Simulation summary

## amorphous-phase SnO₂, reaction Sn-O + CH3OH → Sn-OCH3 + H-O of one molecule with one Sn-O bond, at one 1.93 Å bond picked for a low transition state, with the attacked Sn bonded to 5 O, and the leaving O to 2 Sn at an angle of 141° to the bond, before the molecule comes
r2SCAN+rVV10 results
remark: a learned potential made the glass
Bader charge on Sn at the site of attack: 2.50 e
Bader charge q(O) of the leaving atom: -1.24 e